Computed values

Task: estimate the HSE06 result for Mg2Zn8Se2Te5S3 (space group Pm) (remark: doubtful: it includes the strain energy of another functional's geometry).
Answer: mixing enthalpy with respect to R3m MgZn₄SeTe₄ and R3m MgZn₄SeS₄ 18.05 meV atom⁻¹